crystal  symmetry  case  method  remark  result
gaseous SnMe(NMe2)3  -  name: tris(dimethylamido)(methyl)tin  ωB97M-V//ωB97X-D3(BJ)  -  Sn 5p component of the MO hosting the attached electron after geometry relaxation of the anion 34 %; N 2p component of the MO hosting the attached electron after geometry relaxation of the anion 27 %; Sn 5s component of the MO hosting the attached electron after geometry relaxation of the anion 18 %; H 1s component of the MO hosting the attached electron after geometry relaxation of the anion 6 %; C 2p component of the MO hosting the attached electron after geometry relaxation of the anion 5 %; N 2s component of the MO hosting the attached electron after geometry relaxation of the anion 4 %
O vacancy in an m-ZrO2(010) stack contacted on both sides by TiN(001) electrodes  -  N = 9.2×10¹³ cm⁻², m-ZrO2 site coordinated to 3 Zr, 9.8 Å from the electrode's outermost plane at interface 1  DFT-HSE06  one site in one model; not checked against measurements  defect formation energy at the electrode Fermi level, referenced to O2 molecules 6.30 eV; scavenging energy to move this site's O into the electrode (negative if favourable) (on an inner site of the electrode's N in its middle plane, which is pushed towards the interface or into it) 7.90 eV; energy change on transferring O from this site to a pre-existing N vacancy in the gate metal (negative if favorable) 2.32 eV; interface segregation energy of O from this site, nearer interface (negative if favourable) 0.96 eV
WO3  P21/c, No. 14  Cl at an interstitial site, each chemical potential set to the energy per atom of the pure element  DFT-HSE06  a lower state may be missing; not checked against measurements  formation energy with the Fermi level at midgap 2.07 eV; equilibrium charge state for a mid-gap Fermi level 1 e; defect formation energy at the valence band maximum (q = +3) -2.47 eV; defect formation energy at the valence band maximum (q = +1) 0.52 eV; defect formation energy at the valence band maximum (q = -1) 5.54 eV
amorphous InGaZnO4 (cooled at 270 K/ps)  -  In atom (bonded to 5 O; 2.18 Å from the defect) at an O vacancy (charge +2; the missing O was bonded to 2 In and 2 Zn; nearest metals In at 2.2 Å, In at 2.4 Å, Zn at 2.7 Å, Zn at 2.9 Å and Zn at 3.1 Å)  DFT-r2SCAN  such values missed their lab check, which had only other elements; a learned potential made the glass  ¹¹⁵In quadrupole coupling C_Q (eQV_zz/h) 162 MHz; quadrupole asymmetry parameter η 0.78
dimerized Si(100) (2×1) with a single H chemisorbed on every dimer atom  -  one impact of a neutral 25 eV He atom, incident along the normal, on a line that passes 1.92 Å from Si 1.2 Å below the top and 0.14 Å from Si 2.5 Å below the top, slab at 0 K, at the moment of the greatest force on the projectile  r²SCAN molecular dynamics  the pseudopotentials make the closest collision's repulsion too low; one trajectory, not a mean  F_net on the projectile 78.5 eV/Å; projectile distance to the closest silicon atom 0.81 angstrom; depth of the incident particle beneath the highest host atom (negative when above) 1.69 angstrom; kinetic energy E_kin of the bombarding particle 1.17 eV
gas-phase EI fragmentation SiCl(NH3) + e⁻ → [Si(NH3)]⁺ + Cl + 2e⁻  -  -  B2GP-PLYP-D3(BJ)//ωB97X-D3(BJ)  not checked against measurements  thermochemical reaction threshold ΔE(0 K) 10.61 eV
monolayer PtS2 on monolayer H-MoTe2 in antiparallel AbA AcB stacking  -  site order bottom to top, uppercase = anion, coherently strained layers  optB86b-vdW  not checked against measurements; sensitive to the choice of valence shells  energy difference ΔE with respect to the AbA BaC stacking order 93.36 meV per unit cell; vdW gap d_vdW (atomic plane to atomic plane) 3.845 angstrom
amorphous ternary oxide containing indium and zinc in a mole ratio of 1 to 3  -  O atom (bonded to 1 In and 3 Zn; 3.40 Å from the defect) at interstitial H (charge -1; as H on metal; nearest metals Zn at 1.6 Å, Zn at 1.8 Å, Zn at 1.8 Å, Zn at 2.5 Å and Zn at 3.3 Å)  DFT-r2SCAN  such values missed their lab check; a learned potential made the glass; usually not the lowest form at this charge  electric quadrupole coupling constant C_Q of the O-17 nucleus 2.66 MHz; quadrupole asymmetry parameter η 0.60